DFT results

When a neutral Bi_Ca center in tetragonal Ca₂GaBi₄ (I4/mmm, tetragonal) (supercell size: 28 atoms, reference: pure elements) is calculated with r²SCAN, the defect formation energy is 2.9 eV.
We ran HSE12 on a monoclinic AuHgS(001) slab (C2/m, monoclinic) (12.9 Å thick film) and found that its computed energy gap is 0.0 eV.
When a Mn_Si center in cubic BaSi₂ (P4₃32, cubic) (1 out of 16) is calculated with HSE06 (remark: doubtful), the substitution energy E_sub is 0.7 eV.
We ran GGA-PBEsol on a Ta_Al center (site 2 of 2) in D022 NbAl₃ (1 out of 27) and found that its N(E) within ~0.4 eV of E_F is 0.291 states/eV per atom.
We ran r2SCAN+rVV10 on Fe substituting for Co in CoCuO3 (R-3) (1 in 8) and found that its N(E) within ~0.4 eV of E_F is 0.366 states/eV per atom, its spin polarization near E_F is -64.79 % and its maximum local spin moment is 1.899 Bohr magnetons.
When trigonal Na₂UF₆ (P3̄, trigonal) is calculated with Hartree-Fock, the maximum local spin moment is 1.718 Bohr magnetons.
When a trigonal Sr₂CN₂F₂(112̄0) slab (P3̄m1, trigonal) (10.0 Å thick film) is calculated with r2SCAN+D4, the ionization energy is 4.1 eV.
When a hexagonal Na₃Sr₃Sb₂Bi(101̄0) slab (P6̄2m, hexagonal) (14.2 Å thick film) is calculated with GGA-PBEsol, the ionization energy is 2.8 eV.
We ran HISS on a tetragonal FrInO₂(110) slab (I4̄2d, tetragonal) (11.2 Å thick film) and found that its computed energy gap is 3.5 eV.
We ran r²SCAN on Ti2Ru3Ni2Al3 (P4mm) and found that its a is 3.027 Å and its length of lattice vector c is 14.49 Å.
When monoclinic Ca₂Ru₃O₈ (C2/m, monoclinic) is calculated with MACE-MPA-0 (machine-learned potential), the incompressibility is 116 GPa.
We ran GGA-PBEsol on a neutral v_Sn center (12-fold site) in monoclinic ZrV₆Sn₄ (C2/m, monoclinic) (supercell size: 33 atoms, reference: pure elements) (remark: doubtful: it relaxed to a cell whose proportions differ from the given one's by over 8%) and found that its defect formation energy is 3.5 eV.
When a slab model of the (100) surface of SrPd₂Si₂ (approx. thickness 8 Å, Zn instead of the outermost Pd) is calculated with r²SCAN, the vacuum work function is 3.8 eV.
When a monoclinic Ti₃InN(010) slab (C2/m, monoclinic) (4.1 Å thick film) is calculated with vdW-DF-cx, the vacuum work function is 3.3 eV.
When a P_S center in tetragonal ordered Hg₀.₅Zn₀.₅S (P4̄m2, tetragonal) (1 out of 16) is calculated with r2SCAN+rVV10, the substitution energy E_sub is 2.0 eV.
We ran GGA-PBEsol on the (110) surface of MgScZr2 (P4mm) (4.5 Å film) and found that its N(E) within ~0.2 eV of E_F is 1.433 states/eV per atom.
When a Co_Ni center (site 5 of 5) in tetragonal PtNi₁₂Sb₃ (P4/mmm, tetragonal) (x_Co = 8.33%) is calculated with HSE06, the spin polarization near E_F is -18.72 %, the total magnetic moment per cell is 8.513 Bohr magnetons and the maximum local spin moment is 1.805 Bohr magnetons.
When GeSi2 (Fmmm) is calculated with GGA-PBEsol, the a is 3.890 Å, the b is 9.456 Å and the length of lattice vector c is 28.77 Å.
When a neutral Cᵢ center in cubic GdAuCu₄ (F4̄3m, cubic) (supercell size: 24 atoms, reference: pure elements) is calculated with HSE06 (remark: doubtful: it includes the strain energy of another functional's geometry), the defect formation energy is 3.3 eV.
We ran GGA-PBEsol on the (001) surface of PdIn4 (P4/nbm) (5.8 Å film) (remark: doubtful: the k-mesh, or the interpolation on it, may be too coarse) and found that its vacuum work function is 4.2 eV.
We ran MS0 on a tetragonal PdNi₂Al₃(101) slab (P4/mmm, tetragonal) (11.1 Å thick film) (remark: doubtful: it includes the strain energy of another functional's geometry) and found that its surface energy γ is 2.2 J/m².
We ran GAM on the (10-10) surface of CdGa2HfO6 (P-3m1) (11.9 Å film) and found that its ionization energy is 5.6 eV.
When O substituting for N (5-fold site) in Ca3MnN3 (Cmcm) (1 in 12) is calculated with GGA-PBEsol, the total magnetic moment per cell is 1 Bohr magnetons and the maximum local spin moment is 2.000 Bohr magnetons.
When a monoclinic NbVO₅(010) slab (P2₁/m, monoclinic) (7.4 Å thick film) is calculated with HSE06, the ionization energy is 8.0 eV.